Compound & Case & Theory & Remark & log10 of net reaction events per site per second at 150 °C, disregarding competing reactions & log10 of net reaction events per site per second at 250 °C, disregarding competing reactions & log10 of net reaction events per site per second at 350 °C, disregarding competing reactions \\
\hline
amorphous SiO2 with 4.1 OH per nm² & reaction O-H* + Ru(EtCp)(dmpd) → O-Ru(EtCp)* + Hdmpd (Ru(EtCp)(dmpd) = (2,4-dimethylpentadienyl)(ethylcyclopentadienyl)ruthenium) at a full inhibitor layer of bis(dimethylamino)dimethylsilane (bound by SiMe2(NMe2)2 + H* → SiC4H12N* + C2H7N; 2.1 per nm²), less one molecule per cell,, 1.45 nm² cell, gas at 10 Pa & transition-state theory on optB88-vdW//r²SCAN+rVV10 & not checked against measurements; from a constrained structure, not a true saddle; one patch of a glass that a learned potential made; the reference layer relaxed to a lower form; the slab has a lower form; with estimated vibrations & -4.8 & -2.9 & -1.8 \\